yttrium diboride (YB2) (space group P6/mmm), keeping the ScB2 lattice by r2SCAN → bulk elastic modulus 300 GPa
indium gallium aluminum sulfide InGa2AlS6 (space group R3) by MACE-MPA-0 (machine-learned potential) → bulk elastic modulus 78 GPa
copper zinc oxide CuZn5O6 (space group Cm) by MACE-MPA-0 (machine-learned potential) → bulk elastic modulus 127 GPa
cubic BaTiO3 (space group Pm-3m), at 3 GPa by PBE → bulk elastic modulus 175 GPa; vs expt.: BaTiO3 (cubic perovskite, Pm-3m) at ambient pressure: bulk modulus = 200 GPa